crystal & system & theory & remark & result \\
\hline
amorphous InGaO_x (In/Ga = 1/1) & Ga atom (neighbours O at 1.84, 1.95, 1.97, 1.98 and 2.02 Å; nearest metal Ga at 2.82 Å; 2.48 Å from the defect) at an O vacancy (charge +2; the missing O was bonded to 1 In and 3 Ga; nearest metals In at 2.0 Å, Ga at 2.3 Å, Ga at 2.5 Å, Ga at 2.6 Å and Ga at 2.9 Å) & LAK ΔSCF on r²SCAN geometries & not checked against measurements; a learned potential made the glass; without the cell's charged background, about 0.2 eV higher per unit of positive charge & ΔEB(Ga 2p) with respect to the pristine-film Ga average 0.53 eV \\
amorphous InZnO_x (In/Zn = 1/1) & Zn atom (neighbours O at 1.85, 1.87 and 1.97 Å; nearest metal Zn at 2.98 Å; 2.33 Å from the defect) at an O vacancy (charge +2; the missing O was bonded to 2 In and 2 Zn; nearest metals Zn at 2.3 Å, In at 2.5 Å, In at 2.7 Å, Zn at 3.1 Å and Zn at 3.2 Å) & r²SCAN ΔSCF & not checked against measurements; a learned potential made the glass; without the cell's charged background, about 0.2 eV higher per unit of positive charge & ΔEB(Zn 2p) with respect to the pristine-film Zn average 0.87 eV \\
the transition state of the gas-phase reaction CH3CH2SH + Si(OH)(OSiH3)3 → H2O + Si(OSiH3)3(SCH2CH3) & singlet path; second reactant: a molecular model of a lone silanol; surface modeled: silica & ωB97X-D3(BJ) & - & r_H–S (breaking bond) 1.77 Å; MBO of the breaking H–S bond 0.41; r_Si–O (breaking bond) 1.80 Å; MBO of the breaking Si–O bond 0.84; distance between the H and O atoms of the bond being made 1.11 Å; BO_Mayer(H–O) of the forming bond 0.56 \\
underdense amorphous InGaZnO4 of density 4.75 g/cm³ & In atom (bonded to 6 O; to 5 O without the defect; 2.83 Å from the defect) at interstitial H (charge -1; as a hydroxyl; nearest metals In at 2.7 Å, In at 2.8 Å, In at 2.8 Å, Ga at 2.8 Å and Ga at 2.9 Å) & HSE06 on r²SCAN geometries & such values missed their lab check, which had only other elements; a learned potential made the glass; it may ionize in a larger cell; metals trap two of the electrons, and in HSE06 such forms are almost never as stable as charge +1; includes a lasting rearrangement of the glass & ¹¹⁵In C_Q 286 MHz \\
isolated neutral Ti–Ge diatomic system & lowest electronic state found, spin-unrestricted & scalar-relativistic ωB97M-V & unlike r2SCAN's & net number of unpaired spins at a separation of 2 Å 0.00 \\
free-standing (011) slab of polar orthorhombic (Pca21) HfO2 with 12 cation layers & polar axis c, with 3 H2O taken up on each face and 1 × (H⁺ taken off on the positive face and H⁺ added on the negative face) per 37 Å² cell & r²SCAN on r²SCAN+rVV10 geometries & not checked against measurements & surface energy per unit area (mean of both faces, relative to the crystal and free H2O at 0 K) -0.16 J/m2; relative energy ΔE taking the bulk m-phase (P21/c) and isolated H2O at 0 K as zero 31.0 meV per cation; parent bulk phase energy with the monoclinic (P21/c) bulk set to zero 61.7 meV per cation; energy change per cell on H2O uptake, relative to the bare film (negative if favourable) -10.596 eV \\
amorphous InZnO_x (In/Zn = 1/5) & O atom (neighbours Zn at 1.88 Å (which has 4 O), Zn at 1.93 Å (4 O), In at 2.07 Å (5 O); 3.32 Å from the defect) at an O vacancy (charge 0; the missing O was bonded to 3 In; nearest metals In at 1.8 Å, In at 1.9 Å, In at 2.3 Å, Zn at 3.1 Å and Zn at 3.2 Å) & LAK on r²SCAN geometries & such values missed their lab check; a learned potential made the glass & nuclear quadrupole coupling constant C_Q of ¹⁷O 3.78 MHz; asymmetry parameter of the nuclear quadrupole interaction 0.62 \\
isolated neutral Li–Na diatomic system & lowest electronic state found, the interaction energy over the bare nuclei's repulsion & scalar-relativistic r²SCAN & not checked against measurements & screening function at an interatomic distance of 0.6 Å 0.0994; screening function at an interatomic distance of 0.7 Å 0.0702; screening function at an interatomic distance of 0.8 Å 0.0493; screening function at an interatomic distance of 0.9 Å 0.0350; screening function at an interatomic distance of 1 Å 0.0254; screening function at an interatomic distance of 1.1 Å 0.0189 \\
amorphous mixed oxide of indium, gallium and zinc in the atomic proportions 2:1:3 & O atom (bonded to 1 Ga and 3 Zn; 3.77 Å from the defect) at interstitial H (charge -1; as a hydroxyl; nearest metals Zn at 2.4 Å, Zn at 2.5 Å, In at 2.6 Å, In at 2.6 Å and In at 2.7 Å) & r2SCAN meta-GGA & such values missed their lab check; a learned potential made the glass; metals trap two of the electrons, and in HSE06 such forms are almost never as stable as charge +1; includes a lasting rearrangement of the glass & nuclear quadrupole coupling constant C_Q of ¹⁷O -2.47 MHz; asymmetry parameter of the nuclear quadrupole interaction 0.78 \\
breakdown of CH2OH already adsorbed on Si/Ti-terminated Ti5Si3(0001) into CH2* and OH* & - & r²SCAN+rVV10//rev-vdW-DF2 & the same calculation in rev-vdW-DF2 missed its lab check; run without spin, with rev-vdW-DF2's change with spin added; the program warned about an electronic state & transition-state energy relative to the adsorbed reactant 0.17 eV \\
B4 ZnO & Au substitutional on Zn, charge +1, atom: O with 3 Zn at 2.00 to 2.08 Å and 1 Au at 2.06 Å, 2.1 Å from the defect & r2SCAN meta-GGA & - & ground-state partial charge on oxygen from Bader analysis -1.10 e; Δq_Bader(O) relative to the pristine bulk 0.17 e \\
one V atom on free-standing graphene with a four-atom hole (one C and its three neighbours) & where it lands, in a periodic sheet of 68 atoms & r²SCAN+rVV10 & - & adatom-side work function 4.52 eV \\
gaseous BCl2(StBu)⁻ & doublet, anion of: (tert-butanethiolato)dichloroborane & ωB97X-D3(BJ) & - & net Hirshfeld charge on the B atom -0.11 e; Hirshfeld charge on each Cl atom -0.25 e; Hirshfeld charge on the tert-butanethiolato ligand -0.37 e; unpaired spin population on boron from Hirshfeld analysis 0.58; Hirshfeld spin on each Cl 0.10; Hirshfeld spin population on the tert-butanethiolato ligand 0.21 \\
the third transition state in the aqueous cleavage of the Ge-O bond of GeF3-OSiH3 (a cluster model of SiGe's oxide) by HF & 3 further explicit waters, etchant at 1 mol/L, associative path; at this point: H transfer & ωB97M-V/SMD//B3LYP-D4 & - & Ge–O(leaving group) Wiberg bond index 0.48; q_IAO(central Ge) 1.86 e; intrinsic atomic orbital (IAO) charge of the departing oxygen -0.88 e \\
clean Cu2O(111) & ligand transfer O* + NbF5 → O-NbF4* + F*, which hands F to a top Cu atom (originally bonded to 1 O), 1.24 nm² cell & RPBE//r²SCAN+rVV10 & not checked against measurements; its electronic state is in doubt; other bonds change too & energy change of reaction from isolated reactants to product, best site found -0.59 eV \\
second transition state in the aqueous cleavage of the Si-Si bond of Si(OH)2-Si on an edge of a ten-atom cage cut from silicon and capped with H, as on a (100) face (a cluster model of silicon) by HF2⁻ & 3 further explicit waters, etchant at 1 mol/L, associative path; at this point: Si-Si breaks & B3LYP-D4/C-PCM & - & Si–Si(leaving group) distance 2.986 Å; magnitude of the imaginary vibrational frequency 48 1/cm \\